DFT results

1. ordered Na₂CdSTe₀.₅Se₀.₅ (space group Cm): PET-OMat-S (machine-learned potential) Debye temperature from elastic wave velocities 208.0 K
2. Cd3Zn2Se2S2Te (space group Imm2): r2SCAN+SOC (remark: doubtful: it includes the strain energy of another functional's geometry) formation energy referenced to the Imm2 phases of Cd₃Zn₂Se₄Te and Cd₃Zn₂S₄Te -1.622 meV atom⁻¹
3. HfNb₂O₄ (space group I4₁/amd): DFT (PBEsol) heat of formation -2.32 eV/atom
4. SrLu₂S₄ (space group Fd3̄m): SOGGA heat of formation -1.97 eV/atom
5. AlGa₄N₃O₃ (space group Pmm2): r2SCAN meta-GGA (remark: doubtful) harmonic mean of the directional hole effective masses 2.158 m_e
6. TiNb₅Sb₂ (space group P4̄m2): DFT (PBEsol) calculated band gap 0.00 eV
7. CrNb₂CN₂ (space group Immm), -3% (010) biaxial strain: r2SCAN meta-GGA lattice constant a 2.994 Å, b lattice parameter 4.393 Å, c 9.047 Å, ρ 7.754 g/cm^3, average distance from each atom to its closest neighbor 2.076 Å, shortest Nb–neighbor distance in the first coordination shell 2.101 Å
8. Al₂B₆N₅P₃ (space group P3m1): r2SCAN meta-GGA frequency of the lowest Γ-point optical mode (negative values denote imaginary frequencies) 94.93 cm-1
9. BaTiMnP₂O (space group Pmmm): r2SCAN meta-GGA electronic density of states near the Fermi level (within about 0.2 eV) 0.449 states/eV per atom, spin polarization ratio near the Fermi energy 3.11 %, maximum site-projected spin moment 3.490 μ_B
10. In₄AlP₃N₂ (space group Cm): DFT (PBEsol) aggregate compressional wave velocity V_P 5.317 km/s, v_t (polycrystal) 2.800 km/s, Debye temperature from elastic wave velocities 344.3 K
11. Y₂Zn₂AsSbO₂ (space group P4mm): DFT (PBEsol) average electron effective mass 1.11 m_e
12. Pt₂Cl₅F₃ (space group Cm): MACE-MPA-0 (machine-learned potential) volume per atom 19.7 Å³ per atom